DFT results

[PBE0] HfZrO4 (Pc), La-Ta pair (LaHf–TaHf), alloy in an ordered configuration (remark: some electrons of La_Hf–Ta_Hf(-5) may be the host's own; La_Hf–Ta_Hf(-5) may not be converged; some electrons of Ta_Hf(-4) may be the host's own): binding energy Eb (isolated defects minus complex) for La_Hf′ + Ta_Hf′′′′ -> (La_Hf-Ta_Hf)′′′′′ = -0.05 eV
[DFT-HSE06] bixbyite Y2O3, vacancy-vacancy pair (VO–VO): binding energy Eb (isolated defects minus complex) for V_O•• + V_O•• -> (V_O-V_O)•••• = -0.97 eV, binding energy Eb (isolated defects minus complex) for V_O• + V_O•• -> (V_O-V_O)••• = -0.41 eV, binding energy Eb (isolated defects minus complex) for V_O• + V_O• -> (V_O-V_O)•• = -0.08 eV, binding energy Eb (isolated defects minus complex) for V_O× + V_O• -> (V_O-V_O)• = 0.45 eV, binding energy Eb (isolated defects minus complex) for V_O× + V_O× -> (V_O-V_O)× = 0.05 eV, binding energy Eb (isolated defects minus complex) for V_O′ + V_O× -> (V_O-V_O)′ = 0.23 eV